compound & theory & remark & result \\
\hline
RuAl(100) (Pm$\bar{3}$m)/Te(10$\bar{1}$0) (P3$_{1}$21) & r2SCAN+rVV10 & - & shortest interfacial contact distance 2.57 Å; potential step due to the interface dipole -0.34 eV \\
RuZn$_{3}$ contact on GaSb(001) & r2SCAN with HSE06 band edges & this method failed its lab check & electron Schottky barrier 0.35 eV; hole Schottky barrier 0.19 eV \\
Rh(111) on top of Pd$_{2}$Si(11$\bar{2}$1) (Fe2P type) & r2SCAN+rVV10 & this method failed its lab check & interfacial work of separation 4.24 J/m2; work of adhesion W$_{ad}$ (at most 2γ_metal) 4.24 J/m2; wetting angle 54 deg \\
Yb3Si5 on GaP(110) & r2SCAN with HSE06 band edges & this method failed a lab check: a barrier's change between two contacts on one III–V crystal; this method failed a lab check: a barrier's change between two nitrides or other such compounds on Si or Ge & electron Schottky barrier 1.27 eV; hole Schottky barrier 0.97 eV \\
Mo2S3 on AlGaN2(10-10) & r2SCAN with HSE06 band edges & this method failed its lab check & electron Schottky barrier 2.58 eV; hole Schottky barrier 1.60 eV \\
Sb(0001) (R$\bar{3}$m)/Ba$_{3}$Nb$_{2}$O$_{8}$(0001) (R$\bar{3}$m) & r2SCAN+rVV10 & - & shortest interfacial contact distance 3.57 Å; potential step due to the interface dipole 0.64 eV \\
K$_{2}$PtS$_{2}$(001) (Immm)/GeS(001) (Pnma) heterojunction & r2SCAN+rVV10 with HSE06 band edges & - & barrier height for holes going from K$_{2}$PtS$_{2}$ to GeS 0.15 eV; barrier height for electrons going from GeS to K$_{2}$PtS$_{2}$ 0.87 eV \\
Pb(111) on MgTiO3(0001) (ilmenite structure) & r2SCAN+rVV10 & - & interfacial distance 2.42 Å \\
PtSi(100) (Pnma)/ZnTe(110) (F$\bar{4}$3m) & r2SCAN+rVV10 & - & shortest interfacial contact distance 2.51 Å; potential step due to the interface dipole 0.46 eV \\
CuZn(110) on top of Nb$_{2}$O$_{5}$(111) (B-type pentoxide type) & r2SCAN+rVV10 & this method failed a lab check: a work of adhesion's change between two substrates & interfacial work of separation 0.60 J/m2; work of adhesion W$_{ad}$ (at most 2γ_metal) 0.60 J/m2; wetting angle 129 deg \\
Mg$_{0.8125}$Hg$_{0.1875}$Se/GaSb$_{0.8125}$P$_{0.1875}$ heterojunction, pseudomorphic on InP(110) & HSE06 + SOC & this method failed a lab check: barrier for electrons & barrier height for electrons going from Mg0.8125Hg0.1875Se to GaSb0.8125P0.1875 0.255 eV \\
crystalline W$_{3}$Zr–amorphous ZrO$_{2}$ interface, with 4.5 O/nm² at the interface & DFT-r2SCAN & a learned potential made the glass & vacuum work function of the electrode cleaved from the insulator 4.545 eV; unrelaxed interfacial separation energy per unit area 3.869 J/m2 \\